Within r2SCAN+D3(BJ), a neutral tin antisite on the tantalum site in SnTaS2Se2 (space group P-3m1, trigonal) (simulation box of 24 atoms) is found to have a mean outward shift of the defect site's first shell of neighbours of 0.072 Å and a largest shift of a host atom of 0.091 Å. Within r2SCAN meta-GGA, a neutral vacant lanthanum site in CdCuLaAs2 (space group P3m1, trigonal) (simulation box of 45 atoms) is found to have a mean outward shift of the defect site's first shell of neighbours of -0.038 Å and a largest shift of a host atom of 0.087 Å. A neutral zirconium antisite on the iron site in RhFe3Zr2 (space group P63/mmc, hexagonal) (simulation box of 36 atoms) was studied in DFT (PBEsol) (remark: doubtful), where its mean outward shift of the defect site's first shell of neighbours equals 0.087 Å and its largest shift of a host atom equals 0.112 Å. Within DFT (PBEsol), a neutral vacant nickel site (site 1 of 3) in Ni3Pd4Co5 (space group Cm, monoclinic) (simulation box of 36 atoms) is found to have a mean outward shift of the defect site's first shell of neighbours of -0.014 Å and a largest shift of a host atom of 0.042 Å.